First-principles data

Q: What does GGA-PBEsol give for ordered Pd2Ge0.5Si0.5 (Pmn21)?
A: The E_f is -0.66 eV per atom.

Task: estimate the PBE+U result for Ba3FeNiO6 (R-3c).
Answer: E_f -2.27 eV per atom

Task: estimate the SevenNet-0 (machine-learned potential) result for Ru3Co6Ag5 (P3m1).
Answer: E_f 0.25 eV per atom

Q: What does GGA-PBEsol give for Pb3CdSSe3 (R3m)?
A: The E_f is -0.52 eV per atom.

Q: What does GGA-PBE give for LaNi2SnPb (I4mm)?
A: The E_f is -0.35 eV per atom.

Q: What does r²SCAN give for NaVO2 (C2/m) (remark: doubtful: it includes the strain energy of another functional's geometry)?
A: The E_f is -2.43 eV per atom.

Q: What does PET-OMat-S (machine-learned potential) give for TaTiN2 (Imm2)?
A: The E_f is -1.39 eV per atom.

Task: estimate the LAK result for Fe5Co3 (Cmmm) (remark: doubtful: it includes the strain energy of another functional's geometry).
Answer: E_f -0.14 eV per atom

Q: What does GGA-PBE give for CaZn3O4 (R3m)?
A: The E_f is -1.68 eV per atom.

Q: What does PBE+D4 give for ordered K0.5Li0.5Se (P63/mmc) (remark: doubtful: it includes the strain energy of another functional's geometry)?
A: The E_f is -0.74 eV per atom.

Q: What does r²SCAN give for SnGe7Si4 (Cm) (remark: doubtful: it includes the strain energy of another functional's geometry)?
A: The E_f is 0.06 eV per atom.

Task: estimate the GGA-PBE result for RbKMnAs2 (Cmcm).
Answer: E_f -0.32 eV per atom

Task: estimate the DFT-LDA result for Sb3Se2S (P-3m1).
Answer: E_f -0.13 eV per atom

Task: estimate the optB88-vdW result for ordered SnS1.25Se0.75 (P3m1) (remark: doubtful: it includes the strain energy of another functional's geometry).
Answer: E_f -0.13 eV per atom

Task: estimate the GGA-PBEsol result for TlLaTa2O7 (P4/mmm).
Answer: E_f -2.82 eV per atom

When GeSb2Te4 (phase not stated) is measured, the formation enthalpy is -92 kJ/mol, or -0.136 eV/atom.
Q: What does GGA-PBE give for GeSb2Te4 (I-4m2)?
A: The E_f is -0.01 eV per atom.